formula, symmetry, system, theory, result
Ti3Ru2Ag, P4/mmm, -, DFT-r2SCAN, states at the Fermi level per eV per atom of its element (Ti 3d) 0.94; states at the Fermi level per eV per atom of its element (Ru 4d) 0.23; states at the Fermi level per eV per atom of its element (Ag 4d) 0.11
In2AlSbSe6, C2/c, -, r2SCAN+rVV10, mean Bader basin volume (In) 20.5 Å³; mean Bader basin volume (Al) 6.8 Å³; mean Bader basin volume (Sb) 25.3 Å³; mean Bader basin volume (Se) 37.3 Å³
TiPd2Au3, P21/m, -, DFT-r2SCAN, mean interband ε2 from 800 to 2500 nm 42
Li3(N2H4)(BH4)3, P21, -, DFT-r2SCAN, nearest neighbours (N–H) 1.02 Å; nearest neighbours (B–H) 1.21 Å; nearest neighbours (Li–H) 1.92 Å
Co2RuInC, P4/mmm, -, DFT-r2SCAN, energy of formation 0.06 eV per atom
RuGe, Pm-3m, -, DFT-r2SCAN, bulk modulus 234 GPa
Mn2InO5, Cmcm, -, r2SCAN+U, "electrons per atom (filled shells, Mn 3d) 4.8; band centre from the Fermi level (filled shells, Mn 3d) -4.74 eV; electrons per atom (filled shells, In 5s) 0.5; band centre from the Fermi level (filled shells, In 5s) -6.65 eV; electrons per atom (filled shells, In 5p) 0.7; band centre from the Fermi level (filled shells, In 5p) -5.15 eV"
Ru2AgZn9, P4/mmm, 99Ru Mössbauer spectrum, DFT-r2SCAN, isomer shift against Ru metal (Ru) -0.69 mm/s; quadrupole coupling (Ru) -0.02 mm/s; field gradient Vzz (Ru) -0.29 ×10²¹ V/m²; field gradient's asymmetry (Ru) 0.00
Rb2BaZn3F12, R-3m, -, DFT-r2SCAN, states at the Fermi level 0.21 per eV per atom
CaYPuO6, P-31c, -, r2SCAN shifted to the HSE06 gap, onset of direct absorption at 1 per μm 3.27 eV; calculated onset above band gap 0.09 eV; onset of direct absorption at 10 per μm 3.57 eV; direct absorption at 589 nm 0.00 per μm; efficiency of an ideal solar cell 0.5 μm thick by direct absorption 2.3 %
Np2BrCl5, Pm, -, r2SCAN+rVV10, energy above hull 2 meV/atom; cohesive energy 4.67 eV/atom; density 5.85 g/cm³; formation energy with spin-orbit coupling -2.371 eV/atom
La4BiSb2Se, P2/m, -, r2SCAN+rVV10, elastic constant (C44) 50.5 GPa; elastic constant (C55) 50.7 GPa; elastic constant (C66) 35.7 GPa; elastic constant (C15) -21.0 GPa; elastic constant (C25) 20.1 GPa; elastic constant (C35) -0.3 GPa